Calculated properties

Q: What does PBE+D3 give for Cd at the In position (Cd_In) in Au2InGa2 (space group P63/mmc, No. 194) (1/6 substitution)?
A: The density of states within about 0.4 eV of the Fermi energy is 0.340 states/eV per atom.

Task: estimate the PBEsol result for a neutral vacancy on the Sc sublattice (V_Sc) in B1 ScN (32 atoms per supercell).
Answer: density of states within about 0.4 eV of the Fermi energy 0.255 states/eV per atom

Q: What does PBEsol give for Cd at the Al position (Cd_Al) (site 3 of 4) in W3Al5 (space group Pmmm, No. 47) (20% Cd doping)?
A: The density of states within about 0.4 eV of the Fermi energy is 0.613 states/eV per atom.

Task: estimate the r²SCAN result for In2BP2As (space group I-4m2, No. 119).
Answer: density of states within about 0.4 eV of the Fermi energy 0.060 states/eV per atom

Task: estimate the rev-vdW-DF2 result for Ge7C (space group P3m1, No. 156).
Answer: density of states within about 0.4 eV of the Fermi energy 0.136 states/eV per atom

Q: What does r2SCAN+rVV10 give for a neutral Ti-on-Hf antisite in HfTiSi4 (space group P2/c) (24-atom cell)?
A: The density of states within about 0.4 eV of the Fermi energy is 0.321 states/eV per atom.

Task: estimate the LDA result for ScAlAs2 (space group R-3m, No. 166).
Answer: density of states within about 0.4 eV of the Fermi energy 0.227 states/eV per atom

Q: What does PBEsol give for ThCr4Al8 (space group I4/mmm, No. 139)?
A: The density of states within about 0.4 eV of the Fermi energy is 0.784 states/eV per atom, the spin polarisation of the electronic states near the Fermi level is -4.30 % and the highest spin magnetic moment among all atomic sites is 0.352 μ_B.

Task: estimate the PBEsol result for SrCu2Ga (space group R-3m).
Answer: density of states within about 0.4 eV of the Fermi energy 0.450 states/eV per atom

Task: estimate the PBEsol result for Li at the Mg position (Li_Mg) in MgScB4 (space group Pmmm, No. 47) (1/4 substitution).
Answer: density of states within about 0.4 eV of the Fermi energy 0.192 states/eV per atom

Q: What does r²SCAN give for F at the C position (F_C) (site 2 of 6) in Hf2Ta3NbC6 (space group Pm, No. 6) (1/12 substitution)?
A: The density of states within about 0.4 eV of the Fermi energy is 0.271 states/eV per atom.

Q: What does PBEsol give for a neutral S-on-Sb antisite (S_Sb) in ullmannite NiSbS (24 atoms per supercell)?
A: The density of states within about 0.4 eV of the Fermi energy is 0.495 states/eV per atom.

Q: What does PBE give for W at the Hf position (W_Hf) (next to 6 Hf, 2 Y and 4 Zr) in YHf2Zr (space group Pmm2, No. 25) (25% W doping)?
A: The density of states within about 0.4 eV of the Fermi energy is 1.195 states/eV per atom.

Task: estimate the PBE result for AgCd2AlTe4 (space group Pmm2, No. 25) (remark: doubtful: the average over energy may be far from the value at the Fermi level itself, and can even change the other way).
Answer: density of states within about 0.4 eV of the Fermi energy 0.049 states/eV per atom

Task: estimate the r²SCAN result for Li (space group Im-3m, No. 229).
Answer: density of states within about 0.4 eV of the Fermi energy 0.439 states/eV per atom

Task: estimate the revTPSS result for β-tin Si (space group I41/amd).
Answer: density of states within about 0.4 eV of the Fermi energy 0.388 states/eV per atom

Q: What does PBE give for Ag2As2S3Te2Se (space group Cm, No. 8)?
A: The density of states within about 0.4 eV of the Fermi energy is 0.315 states/eV per atom.

Task: estimate the GFN1-xTB (tight binding) result for W2SnMoS8 (space group Pmm2).
Answer: density of states within about 0.4 eV of the Fermi energy 0.194 states/eV per atom

Q: What does PBEsol give for NbSF2 (space group P4/mmm, No. 123)?
A: The density of states within about 0.4 eV of the Fermi energy is 0.460 states/eV per atom.

Q: What does PBE give for PdSn4 (space group Ccce, No. 68)?
A: The density of states within about 0.4 eV of the Fermi energy is 0.462 states/eV per atom.

Task: estimate the r²SCAN result for a neutral Nb-on-Bi antisite in Nb6BiSb (space group Pm-3) (32-atom cell).
Answer: density of states within about 0.4 eV of the Fermi energy 0.733 states/eV per atom

Q: What does PBEsol give for Li15Si4 (space group I-43d, No. 220) (remark: doubtful)?
A: The density of states within about 0.4 eV of the Fermi energy is 0.248 states/eV per atom.

Task: estimate the PBEsol result for Ba substituting for La in CeLaFe2Si2 (space group P4mm) (1 in 4).
Answer: density of states within about 0.4 eV of the Fermi energy 1.389 states/eV per atom

Task: estimate the PBE result for RuAu4 (space group R-3m, No. 166) (biaxially strained by +1.5% in the (0001) plane ({111} in cubic notation)).
Answer: density of states within about 0.4 eV of the Fermi energy 0.689 states/eV per atom, spin polarisation of the electronic states near the Fermi level -3.59 % and highest spin magnetic moment among all atomic sites 0.909 μ_B

Q: What does PBEsol give for In2NAs (space group P-4m2, No. 115) (remark: doubtful)?
A: The density of states within about 0.4 eV of the Fermi energy is 0.157 states/eV per atom.

Q: What does PBEsol give for a neutral Co vacancy in TaMoCo4 (space group F-43m) (24-atom cell) (remark: doubtful)?
A: The density of states within about 0.4 eV of the Fermi energy is 1.566 states/eV per atom, the spin polarisation of the electronic states near the Fermi level is -1.93 %, the net spin magnetisation per cell is 1.305 μ_B and the highest spin magnetic moment among all atomic sites is 0.724 μ_B.

Task: estimate the PBEsol result for a sheet of TiPtSe3Te (remark: doubtful).
Answer: density of states within about 0.4 eV of the Fermi energy 0.241 states/eV per atom

Q: What does LAK give for Ir3Ge7-type Mo3Sb7 (remark: doubtful)?
A: The density of states within about 0.4 eV of the Fermi energy is 0.686 states/eV per atom.

Task: estimate the PW91 result for Pd at the Pt position (Pd_Pt) in Pt2Si3 (space group P63/mmc, No. 194) (1/12 substitution).
Answer: density of states within about 0.4 eV of the Fermi energy 0.296 states/eV per atom

Task: estimate the PW91 result for a neutral Ca-on-In antisite (Ca_In) in CaIn2 (space group P63/mmc, No. 194) (36 atoms per supercell).
Answer: density of states within about 0.4 eV of the Fermi energy 0.245 states/eV per atom

Task: estimate the PBEsol result for TiWN2 (space group P-6m2).
Answer: density of states within about 0.4 eV of the Fermi energy 0.239 states/eV per atom

Task: estimate the PBE result for Sb at the Mo position (Sb_Mo) (site 2 of 2) in W2MoN3 (space group P3m1, No. 156) (1/8 substitution).
Answer: density of states within about 0.4 eV of the Fermi energy 0.607 states/eV per atom